Computed values

substrate-free HfO₂ film 7 cation layers thick, cut parallel to the (112) plane of the tetragonal P42/nmc crystal, indexed with a = 3.6 Å, b = 3.6 Å, c = 5.2 Å, no adsorbates
functional: r2SCAN+rVV10
remark: not checked against measurements; the k-mesh can miss a band edge
depth of the bulk conduction band minimum below the mean vacuum level of the two faces: 2.04 eV

substrate-free Hf₀.₅Zr₀.₅O₂ film 8 cation layers thick, cut parallel to the (112) plane of the tetragonal P42/nmc crystal, indexed with a = 3.6 Å, b = 3.6 Å, c = 5.2 Å, alternating Hf/Zr layers, coverage of 3 HF per 37 Å² surface cell on each side
functional: r2SCAN+rVV10
remark: not checked against measurements; it may have no barrier to the lower form; sensitive to the arrangement of H; only metastable; the k-mesh can miss a band edge
electron affinity averaged over both surfaces: 2.30 eV